First-principles data

When Cu5Zn7In (Imm2) is calculated with r²SCAN, the atomic volume is 14 A^3/atom.

We ran r²SCAN on NbFe4Si2 (P42/mnm) and found that its electronic density of states at the Fermi level N(EF) is 0.72 per eV per atom.